First-principles data

## LaMnSi2 (Cmcm)
DFT (r2SCAN) results
bulk modulus: 85 GPa